Computed values

Formula  Symmetry  System  Theory  Result
Ti₂CSi MAX phase  -  +0.5% biaxial strain in the (0001) plane  DFT (PBEsol)  energy difference ΔE with respect to the unstrained lattice 0.680 meV atom⁻¹; half-trace of the in-plane stress tensor (compression negative) 1.655 GPa
hexagonal lithium peroxide  -  -0.8% biaxial strain in the (0001) plane  DFT (PBEsol)  energy difference ΔE with respect to the unstrained lattice 1.073 meV atom⁻¹; half-trace of the in-plane stress tensor (compression negative) -1.920 GPa
B₂PSb  R3m  +3% biaxial strain in the (0001) plane  PET-OMat-S (machine-learned potential)  energy difference ΔE with respect to the unstrained lattice 23.14 meV atom⁻¹; half-trace of the in-plane stress tensor (compression negative) 7.956 GPa
rhombohedral bismuth selenide  R3̄m  +1.2% uniaxial strain along [11-20]  optB88-vdW  energy difference ΔE with respect to the unstrained lattice 0.730 meV atom⁻¹; axial stress under uniaxial loading (tensile positive) 0.683 GPa
GeAsSe  Pnna  +2.25% uniaxial strain along [010]  PET-OMat-S+D3(BJ) (machine-learned potential)  energy difference ΔE with respect to the unstrained lattice 1.823 meV atom⁻¹; axial stress under uniaxial loading (tensile positive) 1.036 GPa
Hg₂Zn₃Se₄Te  R3m  -0.5% biaxial strain in the (0001) plane  Stillinger-Weber (force field)  energy difference ΔE with respect to the unstrained lattice 0.510 meV atom⁻¹; half-trace of the in-plane stress tensor (compression negative) -0.625 GPa
MgZnCuInS4  I-4  +6.75% shear strain between [001] and [110]  DFT-LDA  energy difference ΔE with respect to the unstrained lattice 11.33 meV atom⁻¹; shear component of the stress tensor 2.634 GPa
Ca₂CdIBr₅  Cm  -1.2% uniaxial strain along [010]  vdW-DF-C09  energy difference ΔE with respect to the unstrained lattice 0.507 meV atom⁻¹; axial stress under uniaxial loading (tensile positive) -0.453 GPa
CuCdAlS₃  Cm  -2% biaxial strain in the (001) plane  MACE-MPA-0 (machine-learned potential)  energy difference ΔE with respect to the unstrained lattice 4.481 meV atom⁻¹; half-trace of the in-plane stress tensor (compression negative) -1.716 GPa
barium germanate  R3̄  -0.5% biaxial strain in the (11-20) plane  rigid-ion Morse (force field)  energy difference ΔE with respect to the unstrained lattice 0.499 meV atom⁻¹; half-trace of the in-plane stress tensor (compression negative) -1.139 GPa
NaInSe₂  P3̄m1  -3% biaxial strain in the (0001) plane  DFT-LDA  energy difference ΔE with respect to the unstrained lattice 16.83 meV atom⁻¹; half-trace of the in-plane stress tensor (compression negative) -3.952 GPa
plattnerite (lead dioxide)  -  +1.5% biaxial strain in the (110) plane  PET-MAD-S 1.6+D3(BJ) (machine-learned potential)  energy difference ΔE with respect to the unstrained lattice 7.170 meV atom⁻¹; half-trace of the in-plane stress tensor (compression negative) 5.284 GPa
anti-ReO3 copper nitride  -  +2.25% biaxial strain in the (001) plane  PET-OMat-S (machine-learned potential)  energy difference ΔE with respect to the unstrained lattice 11.24 meV atom⁻¹; half-trace of the in-plane stress tensor (compression negative) 5.443 GPa
BN  Fmm2  +6.75% shear strain between [001] and [100]  DFT-LDA  energy difference ΔE with respect to the unstrained lattice 43.46 meV atom⁻¹; shear component of the stress tensor 23.53 GPa
SrFeCoSi₂  I4̄m2  +1.5% biaxial strain in the (001) plane  PET-OMat-S (machine-learned potential)  energy difference ΔE with respect to the unstrained lattice 4.948 meV atom⁻¹; half-trace of the in-plane stress tensor (compression negative) 3.095 GPa
Sn₄GeSi₃  R3m  +2.25% shear strain between [1-100] and [0001]  SevenNet-l3i5 (machine-learned potential)  energy difference ΔE with respect to the unstrained lattice 0.556 meV atom⁻¹; shear component of the stress tensor 0.269 GPa